formula  symmetry  case  functional  remark  work function Φ [eV]
AuInSb  P3m1, No. 156  (11-20) surface plane, 6.1 Å film  SOGGA  -  4.4
Mn4FeNi5  C2/m  (110) surface, 7.7 Å film  GAM  -  4.1
Ag3Cu2  P4/nmm, No. 129  (101) surface plane, 5.6 Å film  DFT-PBEsol  -  4.6
Ni2SnSb  P-6m2, No. 187  (11-20) surface plane, 7.8 Å film  HSE12s  -  4.8
Ta6VFe  I4/mmm  (100) surface, 6.7 Å film  DFT-PBEsol  -  4.8
SrNi4Ga2  I4/mcm, No. 140  (101) surface plane, 7.9 Å film  DFT-PBEsol  -  3.5
WReS3Se  -  sheet  BLYP  doubtful  4.3
Y4AlSe2  Cmcm  (010) surface, 13.2 Å film  DFT (r2SCAN)  -  3.0
ScCr2Ga4  I4/mmm, No. 139  (101) surface plane, 7.8 Å film  SOGGA  doubtful  4.7
Zr6CuTe2  P-62m, No. 189  (10-10) surface plane, 13.1 Å film  DFT-PBEsol  -  3.6
Ta4W2Mo3  P-3m1, No. 164  (10-10) surface plane, 3.9 Å film  hybrid DFT (HSE06)  -  4.2
Y2Cu2Ga  Cmmm, No. 65  (100) surface plane, 8.1 Å film  DFT-PBEsol  -  3.5